[N12] TaNb₂RuN₄ in P3m1: theoretical band gap = 0.00 eV
[HSE] NbVN₂ in P3m1, on the lattice of NbAlN2: theoretical band gap = 0.00 eV